CH3CH2OH* → CH2CH2OH* + H* on EtCp-precovered Rh(111) (1.9 EtCp/nm²), A = 1.57 nm² by harmonic transition-state theory on rev-vdW-DF2 (remark: this method missed its lab check on clean surfaces' barriers) → log10 of the forward rate constant in s⁻¹ (200 °C) 5.3, log10 of the forward rate constant in s⁻¹ (300 °C) 6.4, log10 of the forward rate constant in s⁻¹ (400 °C) 7.2, log10 of the backward rate constant in s⁻¹ (300 °C, per site at unit coverages) 6.8
the reaction cyclo[CCH2CH2CHCHCHCH2CH]* → cyclo[CCH2CH2CCHCH2CHCH]* + H* on Ir(100) by harmonic transition-state theory on rev-vdW-DF2 (remark: this method missed its lab check on barriers) → log10 of the forward rate constant in s⁻¹ (200 °C) 10.7, log10 of the forward rate constant in s⁻¹ (300 °C) 11.0, log10 of the forward rate constant in s⁻¹ (400 °C) 11.3, log10 of the backward rate constant in s⁻¹ (300 °C, per site at unit coverages) 6.4
the reaction HI* → H* + I* on Ru(0001) precovered with 1.3 PhEt per nm², 1.59 nm² cell, PhEt: ethylbenzene by harmonic transition-state theory on r2SCAN+rVV10//rev-vdW-DF2 (remark: the same calculation in rev-vdW-DF2 missed its lab check on clean surfaces' barriers) → log10 of the forward rate constant in s⁻¹ (200 °C) 10.9, log10 of the forward rate constant in s⁻¹ (300 °C) 11.2, log10 of the forward rate constant in s⁻¹ (400 °C) 11.5, log10 of the backward rate constant in s⁻¹ (300 °C, per site at unit coverages) -9.4
the reaction CH3OH* + O* → CH3O* + OH* on Mo(110) precovered with 6.2 O per nm², 1.12 nm² cell by harmonic transition-state theory on optB88-vdW//rev-vdW-DF2 (remark: the same calculation in rev-vdW-DF2 missed its lab check on clean surfaces' barriers) → log10 of the forward rate constant in s⁻¹ (200 °C, per site at unit coverages) 9.7, log10 of the forward rate constant in s⁻¹ (300 °C, per site at unit coverages) 10.3, log10 of the forward rate constant in s⁻¹ (400 °C, per site at unit coverages) 10.7, log10 of the backward rate constant in s⁻¹ (300 °C, per site at unit coverages) 6.1
surface reaction AlH3F* + RuF4* ⟶ RuHF4* + AlH2F* on the Al/Ru-terminated RuAl(110) slab by harmonic transition-state theory on r2SCAN+rVV10//rev-vdW-DF2 (remark: the same calculation in rev-vdW-DF2 missed its lab check on barriers; the energy of spin polarization is rev-vdW-DF2's; the path may rise further; only an estimate, as no saddle converged; the slab's lower magnetic state isn't used; further bonds break past the saddle) → log10 of the forward rate constant in s⁻¹ (200 °C, per site at unit coverages) 13.0, log10 of the forward rate constant in s⁻¹ (300 °C, per site at unit coverages) 13.1, log10 of the forward rate constant in s⁻¹ (400 °C, per site at unit coverages) 13.1